Computed values

GeH₄ + SiH₂Cl₂ → GeH₃SiHCl₂ + H₂ (silylation, gas phase) was studied in PBE0-D3(BJ)//ωB97X-D3(BJ) (remark: not checked against measurements), where its enthalpy of the singlet transition state relative to the separated reactants at 298 K equals 236.2 kJ mol⁻¹.